Simulation summary

With DFT-PBEsol, we obtain for Ta2NbSiC4 (P3m1, #156) a DOS within ~0.2 eV of E_F of 0.465 states/eV per atom.

Calculations on W4S2Te3Se3 (Pm, #6) with r²SCAN+rVV10 yield a K_0 of 49 GPa.

With r²SCAN+D3(BJ), we obtain for Cs4IrS4 (C2/m) (-1.5% uniaxial strain along [100]) (remark: not the ground state) an average volume per atom of 34.8 Å3/atom.

With r²SCANh, we obtain for C8H6BrN (P-1, #2) a computed energy gap of 4.38 eV.